First-principles data

formula & space group & method & density [g/cm³] & energy above competing phases [meV/atom] & cohesive energy [eV/atom] & states at Fermi level [per eV per atom] \\
\hline
tin niobium sulfide SnNbS$_3$ & P2$_1$/c & r2SCAN meta-GGA & 4.44 & 85 & 4.58 & 0.26 \\
sodium silver fluoride Na$_2$AgF$_4$ & Cmce & r2SCAN meta-GGA & 4.10 & 147 & 3.35 & 0.70 \\